DFT results

monoclinic hafnium oxide, (La_Hf + Fᵢ) complex by HSE06 (remark: the host may rearrange around La_Hf–F_i(+1); a lower state of La_Hf–F_i(+1) may be missing) -> total magnetic moment in charge state +1 1 μ_B